Computed values

crystal & symmetry & system & theory & remark & computed E_LUMO − E_HOMO [eV] \\
\hline
LuSc2N3 & C2/m & Sn substituting for Lu, 1 in 5 & DFT (PBEsol) & - & 0.000 \\
monoclinic ordered CdSe0.25Te0.75 & #6 & In-for-Cd substitution (InCd) (site 2 of 4), 1 in every 16 substituted & PBEsol+D3(BJ) & - & 0.000 \\
β-tin monotelluride & - & In-for-Sn substitution (InSn), 1 in every 16 substituted & revPBE & - & 0.000 \\
In2GaN3 & P3m1 & - & SCAN & - & 0.114 \\
monoclinic ordered Ga0.6Al0.4Sb & #8 & neutral vacancy on the Ga sublattice (VGa) (site 2 of 3), 30-atom host supercell & DFT (PBEsol) & doubtful: the moment doesn't fit the electron count, so bands are partly filled on this k-mesh & 0.000 \\
wurtzite InN & P63mc & C substituting for N, 5.56% C & r2SCAN meta-GGA & doubtful: the moment doesn't fit the electron count, so bands are partly filled on this k-mesh & 0.000 \\
trigonal ordered GaSe0.75S0.25 & #156 & Fe-for-Ga substitution (FeGa) (site 3 of 4), doped at 1 in 16, biaxially strained by -2.4% in the (0001) plane & DFT-LDA & doubtful: the moment doesn't fit the electron count, so bands are partly filled on this k-mesh & 0.000 \\
trigonal Cd4SSeTe2 & #156 & - & PBE+D3(BJ) & - & 0.081 \\
rhombohedral ordered Si0.5Ge0.375Sn0.125 & #160 & Ga-for-Sn substitution (GaSn), 1 in every 4 substituted & optB88-vdW & - & 0.000 \\
trigonal In3P2Sb & #156 & Bi-for-Sb substitution (BiSb), 1 in every 4 substituted & HSE06 hybrid DFT & - & 0.094 \\
beta-moly disilicide & #180 & neutral vacancy on the Mo sublattice (VMo), 27-atom host supercell & SCAN & - & 0.000 \\
rhombohedral PbSnSe2 & #166 & - & revPBE & - & 0.104 \\
Ge15Si & P3m1 & - & DFT (PBE) & - & 0.000 \\
trigonal SnSi2CGe2 & #156 & B-for-Si substitution (BSi) (next to 1 C), with 25% boron and -2% equibiaxial strain parallel to (0001) in the ordered crystal's frame & r2SCAN0 & - & 0.000 \\
trigonal InGa3P3As & #156 & neutral vacancy on the P sublattice (VP) (next to 1 Ga and 3 In), 32-atom host supercell & DFT (PBEsol) & doubtful: the moment doesn't fit the electron count, so bands are partly filled on this k-mesh & 0.000 \\
monoclinic In2Al2P3Bi & #6 & Ge-for-Bi substitution (GeBi), 1 in every 4 substituted & DFT (PBEsol) & - & 0.000 \\